When BaNbS$_3$ (P6$_3$/mmc, #194) is calculated with GGA-PBEsol, the E$_f$ is -1.6 eV atom⁻¹. When HfZrO4 (P21/c) is calculated with GGA-PBE, the E$_f$ is -3.5 eV atom⁻¹.